Compound  Space group  Method  Result
YSc4Mg15  P4/mmm  r²SCAN  atomic volume 23.4 Å³/atom
tetragonal SrCoPdGe2 (strontium cobalt palladium germanide)  #119  r²SCAN  Ge 4p orbital occupancy per atom 3.2; band center ε_4p − EF of occupied Ge states -2.97 eV
rhombohedral CsRbPdH2 (cesium rubidium palladium hydride)  #160  r²SCAN+rVV10  mh* (ab plane) 2.8 m₀; hole effective mass along c 16 m₀
KLiCeO3  P21/m  r²SCAN shifted to the HSE06 gap  refractive index n (λ → ∞) 1.82; optical permittivity ε_opt 3.32; optical constant n at 589 nm 1.87; birefringence in the long-wavelength limit 0.190; birefringence at 589 nm 0.212; constringence 26